{"formula": "CaSc2O4 (001) grown on SnO2 (100)", "xc": "r²SCAN+rVV10", "ideal work of separation (W_sep) [J m-2]": 1.72, "shortest distance across the interface [Å]": 2.03, "interface dipole [eV]": -1.25}
{"formula": "RuO2 (100) grown on VRh3 (110)", "xc": "r²SCAN+rVV10", "ideal work of separation (W_sep) [J m-2]": 3.39, "shortest distance across the interface [Å]": 1.78, "work function of RuO2 minus that of VRh3 [eV]": 1.46}
{"formula": "Ir (001) bonded to GaN (11−20) (wurtzite structure)", "xc": "r²SCAN+rVV10", "remark": "this method failed its lab check", "separation work [J m-2]": 2.86, "work of adhesion (capped at twice the metal surface energy) [J m-2]": 2.86, "Young–Dupré contact angle [°]": 101}
{"formula": "Cu3Au (111) grown on Zn (0001)", "xc": "r²SCAN+rVV10", "ideal work of separation (W_sep) [J m-2]": 2.44, "shortest distance across the interface [Å]": 2.60, "work function of Cu3Au minus that of Zn [eV]": 0.80}
{"formula": "ScPt3 (110) grown on CdO (100)", "xc": "r²SCAN+rVV10", "remark": "this method failed a lab check: work of separation", "ideal work of separation (W_sep) [J m-2]": 1.94}
{"formula": "Ge2As2Te5 (0001) grown on Cs2P3 (111)", "xc": "r²SCAN+rVV10", "ideal work of separation (W_sep) [J m-2]": 0.31, "shortest distance across the interface [Å]": 3.74, "interface dipole [eV]": 1.74}
{"formula": "V3Sn (111) grown on Fe3Al2Si3 (001)", "xc": "r²SCAN+rVV10", "remark": "this method failed a lab check: work of separation", "ideal work of separation (W_sep) [J m-2]": 4.64}
{"formula": "Fm-3m TaN(100) on R-3m Bi(0001)", "xc": "r²SCAN+rVV10", "ideal work of separation (W_sep) [J m-2]": 0.84, "shortest distance across the interface [Å]": 2.93, "work function of TaN minus that of Bi [eV]": -1.06}
{"formula": "InN (11-20) grown on BeTe (110)", "xc": "r²SCAN+rVV10", "ideal work of separation (W_sep) [J m-2]": 0.92, "shortest distance across the interface [Å]": 1.57, "interface dipole [eV]": 0.06}
{"formula": "Fddd TiSi2(111) on P21/c SrNb2O6(011)", "xc": "r²SCAN+rVV10", "remark": "this method failed a lab check: work of separation", "ideal work of separation (W_sep) [J m-2]": 0.82}
{"formula": "SiGe (110) grown on CuScO2 (11-20)", "xc": "r²SCAN+rVV10", "ideal work of separation (W_sep) [J m-2]": 1.50, "shortest distance across the interface [Å]": 1.70, "interface dipole [eV]": 2.12}
{"formula": "NiAl (110) bonded to Ti-terminated Ti3AlC2 (0001) (312 MAX structure)", "xc": "r²SCAN+rVV10", "separation work [J m-2]": 4.10, "work of adhesion (capped at twice the metal surface energy) [J m-2]": 4.00, "Young–Dupré contact angle [°]": 0, "interfacial separation [Å]": 2.31}